With r2SCAN, we obtain for rhombohedral Sc-Zn-Ga compound Sc4ZnGa3 in R-3m a phonon-limited resistivity at room temperature along the most conductive direction (r2SCAN, with any spin-orbit correction) of 19.61 micro-ohm cm.
Calculations on Li3MgZn in R3m (spin-orbit: if heavy) with r2SCAN yield a phonon-limited resistivity at room temperature along the most conductive direction (r2SCAN, with any spin-orbit correction) of 14.18 micro-ohm cm, a resistivity anisotropy ρ_max/ρ_min (r2SCAN, with any spin-orbit correction) of 1.10, a Ziman resistivity ρ_e-ph at T = 77 K (r²SCAN plus SOC correction, if any) of 2.42 micro-ohm cm, a d ln ρ_e-ph/dT at room temperature (r2SCAN, SOC-corrected where applicable) of 0.369 % per K, a Drude relaxation time at room temperature (r2SCAN, with any spin-orbit correction) of 8.2 fs and a bare plasma frequency from the r2SCAN functional, after any correction for spin-orbit effects of 6.38 eV.